According to ωB97M-V//ωB97X-D3(BJ), gaseous SO3 (name: sulfur trioxide) has a vertical ionization energy of 12.98 eV and an adiabatic electron affinity of 2.20 eV.

At the transition-state theory with Eckart tunneling on ωB97M-V//ωB97X-D3(BJ) level, the vapor-phase ligand metathesis of SiCl4 with Al(CH3)3 giving SiCl3CH3 and Al(CH3)2Cl (remark: not checked against measurements) shows a log10 of the reaction probability per collision (100 °C, high-pressure limit) of -16.3, a log10 of the reaction probability per collision (200 °C, high-pressure limit) of -14.0, a log10 of the reaction probability per collision (300 °C, high-pressure limit) of -12.5 and a log10 of the reaction probability per collision (400 °C, high-pressure limit) of -11.5.

At the rev-vdW-DF2 level, CHCCHCHCHC/Pt(111) shows a net Bader charge on the adsorbate of -0.18 e, a work function change on adsorption (one adsorbate per 1.29 nm²) of -0.90 eV and a highest harmonic wavenumber of the adsorbate of 3087 cm-1.

At the binary-encounter-Bethe (BEB) theory on Hartree-Fock orbitals with an ωB97M-V threshold level, gaseous Nb(OEt)4 (name: tetraethoxoniobium) (remark: not checked against measurements; Hartree-Fock's electronic state may differ from DFT's) shows a peak total electron-impact ionization cross section of 31.0 Å² and an electron energy at the peak of the ionization cross section of 83 eV.

At the scalar-relativistic r²SCAN level, an isolated pair of neutral O and Se atoms (lowest electronic state found, the interaction energy over the bare nuclei's repulsion) (remark: not checked against measurements) shows a screening function (0.45 Å apart) of 0.0877, a screening function (0.5 Å apart) of 0.0715, a screening function (0.6 Å apart) of 0.0492, a screening function (0.7 Å apart) of 0.0346, a screening function (0.8 Å apart) of 0.0233 and a screening function (0.9 Å apart) of 0.0148.

According to RPBE//rev-vdW-DF2, the reaction Ta((CH3)3CN)(N(CH3)2)2(NH)* → Ta((CH3)3CN)(N(CH3)2)2* + NH* on N-terminated ε-TaN(10-11) (remark: this method puts whole depositions too far uphill) has a reaction energy (each species adsorbed separately) of -0.75 eV.

At the ωB97M-V without VV10//ωB97X-D3(BJ) level, gaseous SnCl4(NHMe2) (name: tetrachloro(dimethylamine)tin) (remark: not checked against measurements) shows a mean static electronic polarizability of 19.1 Å³.

According to LAK on r²SCAN geometries, an O atom (bonded to 3 In and 1 Ga; to 3 In without the defect; 2.63 Å from the defect) at interstitial H (charge -1; as a hydroxyl; nearest metals Ga at 2.4 Å, Zn at 2.5 Å, Ga at 2.8 Å, Ga at 2.9 Å and In at 3.0 Å) in amorphous mixed oxide of indium, gallium and zinc in the atomic proportions 4:2:3 (remark: such values missed their lab check; a learned potential made the glass; it may ionize in a larger cell; metals trap two of the electrons, and in HSE06 such forms are almost never as stable as charge +1; includes a lasting rearrangement of the glass) has a quadrupole coupling C_Q of ¹⁷O of 3.32 MHz.

At the r²SCAN + T-matrix and Boltzmann transport level, Sb on Si's site in β-Si3N4 (P63/m) (charge -1, Sb relaxed off the site, like an interstitial beside a vacancy, no free-carrier scattering, averaged over directions) (remark: this method missed its lab check on dopants that give free carriers; the defect's scattering is probably a little low; this method makes the pure crystal's conductivity far too high; a defect's relative effect may be much too large) shows a threshold defect concentration (lowering the lattice thermal conductivity at 300 K by 10%) of 2.4e+18 cm⁻³ and a threshold defect concentration (lowering the lattice thermal conductivity at 300 K by 50%) of 3.4e+19 cm⁻³.

According to r²SCAN with HSE06 band edges, the point defect Zn_i in cubic aluminium arsenide (remark: a further charge may be stable; a lower state may be missing) has a highest stable charge of 2 e and a lowest stable charge of 0.00 e.

According to HSE06 (as a correction to r²SCAN forces), zinc-blende GaAs (F-43m) has a lattice constant a of 5.667 Å. As measured, it has a = 5.65 Å (unstrained).

According to optB88-vdW//rev-vdW-DF2, (CH3)3CNH2(ads) → (CH3)3CNH(ads) + H(ads) on Si-terminated TaSi2(10-12) (remark: the same calculation in rev-vdW-DF2 missed its lab check) has an activation barrier from the adsorbed reactant of 0.97 eV and an energy of the transition state relative to the gas-phase reactant of -0.23 eV.